Calculated properties

Compound; Space group; Functional; Electronic DOS in a window of about ±0.4 eV centered on the Fermi energy [states/eV per atom]
TiTa2Co9; P4/mmm; PBEsol; 1.148